Simulation summary

| Crystal | Space group | Case | Theory | Remark | Result |
|---|---|---|---|---|---|
| Mg2AuNi | P4/mmm | - | PBEsol+DMFT | - | largest lasting moment of a d shell in the paramagnet 0.099 μB; largest instantaneous moment of a d shell 0.874 μB; mass enhancement of the quasiparticles 1.234 |
| FePdCu2 | P4mm | - | PET-OMat-S (machine-learned potential) | - | volume 12.8 Å³/atom |
| B2 CoAl | Pm-3m | +3% biaxial strain in the (111) plane, other dimensions held | LDA | without LO-TO splitting | top optical phonon 345 cm-1 |
| TaNiP | P-6m2 | - | PET-OMat-S (machine-learned potential) | - | lowest optical phonon at the zone centre (negative if imaginary) 170.0 cm⁻¹ |
| Ag2PbCl4 | C2/m | - | PBEsol | without LO-TO splitting | top optical phonon 231 cm-1 |
| RbCs2As | Fm-3m | - | vdW-DF3-opt1 | - | mean electron mass 0.16 m_e |
| Rh3Zn2Sb | P-3m1 | - | HSE06 | - | lowest optical phonon at the zone centre (negative if imaginary) 114.4 cm⁻¹ |
| SrLaZn2Sb2 | P-3m1 | on the lattice of SrLaCu2Sb2 | r²SCAN | - | theoretical band gap 0.00 eV |
| Be2Si2Bi3Sb | C2 | - | r²SCAN | - | volume 26.5 Å³/atom |
| Hf3Au | Pm-3n | - | PBEsol | - | density of states within about 0.2 eV of the Fermi level 0.937 states/eV per atom |
| InAl2NAs2 | Cm | - | r²SCAN | - | volume 19.3 Å³/atom |
| TaPt2SSe5 | P3m1 | - | OFR2 | - | theoretical band gap 0.00 eV |
| HfS3 | P21/m | -4.5% uniaxial strain along [010] | optB88-vdW | - | energy relative to the unstrained cell 21.82 meV/atom; uniaxial stress, positive in tension -7.750 GPa |
| MgHg4Se4Te | I-4m2 | +1.2% biaxial strain in the (001) plane | HSE06 | - | theoretical band gap 0.27 eV |
| MgZnHg2S4 | I-42m | - | WC | doubtful: it includes the strain energy of another functional's geometry | energy of formation -0.64 eV/atom |
| K2CaMgP2 | P-4m2 | - | PBEsol | - | volume 27.3 Å³/atom |